Q: What does r²SCAN+rVV10 give for Rb2Hg3Te4 (Pbcn)?
A: The hole effective mass along the c axis is 1.5 m_e, the effective mass of holes in the a direction is 2.5 m_e and the hole mass along the b-axis is 2.6 m_e.